## gas-phase dissociative ionization e⁻ + BCl2(OPh) → BCl2 + OPh⁺ + 2 e⁻
ωB97M-V//ωB97X-D3(BJ) results
remark: not checked against measurements
thermochemical onset at 0 K: 13.56 eV

## the gas-phase dissociative electron attachment e⁻ + NbOF2 → NbF2⁻ + O
r2SCAN-D4//ωB97X-D3(BJ) results
remark: not checked against measurements
thermochemical onset at 0 K: 6.66 eV

## gas-phase electron-impact dissociative ionization CBr + e⁻ → Br⁺ + C + 2e⁻
B2GP-PLYP-D3(BJ)//ωB97X-D3(BJ) results
remark: not checked against measurements
thermochemical onset at 0 K: 14.95 eV

## the gas-phase dissociative ionization e⁻ + SiPh(OMe)2 → SiPh(OMe)⁺ + OCH3 + 2 e⁻
PBE0-D3(BJ)//ωB97X-D3(BJ) results
remark: not checked against measurements
thermochemical onset at 0 K: 10.71 eV

## gas-phase dissociative ionization e⁻ + GeCl(NMe2)2 → GeCl(NMe2)⁺ + NMe2 + 2 e⁻
r2SCAN-D4//ωB97X-D3(BJ) results
remark: not checked against measurements
thermochemical onset at 0 K: 9.12 eV

## gas-phase dissociative electron attachment e⁻ + Me-amd → CH3NCNCH3⁻ + CH3, parent molecule: the neutral radical of the N,N'-dimethylacetamidinato ligand
B2GP-PLYP-D3(BJ)//ωB97X-D3(BJ) results
remark: not checked against measurements
thermochemical onset at 0 K: 1.51 eV

## the gas-phase dissociative ionization e⁻ + MgBr2 → MgBr + Br⁺ + 2 e⁻
B2GP-PLYP-D3(BJ)//ωB97X-D3(BJ) results
remark: not checked against measurements
thermochemical onset at 0 K: 15.70 eV

## the gas-phase dissociative electron attachment e⁻ + C2H6 → C2H5 + H⁻, parent molecule: ethane
ωB97M-V//ωB97X-D3(BJ) results
remark: not checked against measurements
thermochemical onset at 0 K: 3.50 eV

## gas-phase dissociative ionization e⁻ + InCl3(PMe3) → InCl3 + PMe3⁺ + 2 e⁻
r2SCAN-D4//ωB97X-D3(BJ) results
remark: not checked against measurements
thermochemical onset at 0 K: 9.06 eV

## gas-phase dissociative ionization e⁻ + ScCl2(SMe) → ScCl(SMe) + Cl⁺ + 2 e⁻
B2GP-PLYP-D3(BJ)//ωB97X-D3(BJ) results
remark: not checked against measurements; an electronic state is unsure
thermochemical onset at 0 K: 18.39 eV

## reaction HfCl2Br(g) + e⁻ → HfCl2(g) + Br⁻(g)
ωB97M-V//ωB97X-D3(BJ) results
remark: not checked against measurements
thermochemical onset at 0 K: 1.04 eV

## gas-phase dissociative ionization e⁻ + nPrNH2 → CH3CH2CHNH2 + H⁺ + 2 e⁻, parent molecule: propylamine
r2SCAN-D4//ωB97X-D3(BJ) results
thermochemical onset at 0 K: 17.25 eV

## gas-phase dipolar dissociation e⁻ + Ga(NH2) → Ga⁺ + NH2⁻ + e⁻
PBE0-D3(BJ)//ωB97X-D3(BJ) results
remark: not checked against measurements
thermochemical onset at 0 K: 9.07 eV

## gas-phase dissociative ionization e⁻ + GeMe2I2 → GeMeI2 + CH3⁺ + 2 e⁻
B2GP-PLYP-D3(BJ)//ωB97X-D3(BJ) results
remark: not checked against measurements
thermochemical onset at 0 K: 12.92 eV

## the gas-phase dissociative ionization e⁻ + RuH2Cl → RuHCl + H⁺ + 2 e⁻
B2GP-PLYP-D3(BJ)//ωB97X-D3(BJ) results
remark: not checked against measurements; a species has a lower, rearranged form; a ground state's spin is unsure
thermochemical onset at 0 K: 16.07 eV

## the gas-phase dissociative electron attachment e⁻ + BCl2(acac) → BCl2 + acac⁻, acac: acetylacetonato
B2GP-PLYP-D3(BJ)//ωB97X-D3(BJ) results
remark: not checked against measurements
thermochemical onset at 0 K: 2.97 eV

## gas-phase dissociative ionization e⁻ + HfCl(OMe)2 → HfCl(OMe) + OCH3⁺ (rearranged) + 2 e⁻
ωB97M-V//ωB97X-D3(BJ) results
remark: not checked against measurements; the spin-orbit correction may lower a closed shell slightly too much
thermochemical onset at 0 K: 12.07 eV

## gas-phase ion-pair formation e⁻ + ZnH(NMe2) → ZnH⁺ + NMe2⁻ + e⁻
PBE0-D3(BJ)//ωB97X-D3(BJ) results
remark: not checked against measurements
thermochemical onset at 0 K: 10.33 eV

## gas-phase dissociative electron attachment e⁻ + GaPhCl2 → GaCl2⁻ + Ph
ωB97M-V//ωB97X-D3(BJ) results
remark: not checked against measurements
thermochemical onset at 0 K: 0.56 eV

## electron-induced heterolytic cleavage SeI3 → SeI2⁺ + I⁻ in the gas phase
CCSD(T)//ωB97X-D3(BJ) results
remark: not checked against measurements
thermochemical onset at 0 K: 5.80 eV

## ScFCl⁻ + Cl dissociation channel of electron attachment to an isolated ScFCl2 molecule
CCSD(T)//ωB97X-D3(BJ) results
remark: not checked against measurements; spin-contaminated
thermochemical onset at 0 K: 3.94 eV

## gas-phase dissociative ionization e⁻ + SbH2(tBu) → SbH2 + tBu⁺ + 2 e⁻
r2SCAN-D4//ωB97X-D3(BJ) results
remark: not checked against measurements
thermochemical onset at 0 K: 8.55 eV

## the gas-phase ion-pair formation e⁻ + W(vinyl)F5 → WF5⁻ + C2H3⁺ + e⁻
r2SCAN-D4//ωB97X-D3(BJ) results
remark: not checked against measurements
thermochemical onset at 0 K: 9.18 eV

## the gas-phase dissociative electron attachment e⁻ + SiCpMe → SiCp + CH3⁻
ωB97M-V//ωB97X-D3(BJ) results
remark: not checked against measurements
thermochemical onset at 0 K: 2.96 eV